{"compound": "borosilicate glass with four B for every 15 Si, containing one interstitial Ca atom", "system": "in the +1 charge state, mean over the most stable site of each cell", "method": "DFT (r2SCAN)", "remark": "this method missed its lab check; the glass is a bond-switching model; charge or spin leaves the guest in some cells", "separation of the calcium atom from its closest neighbor [Å]": 2.32}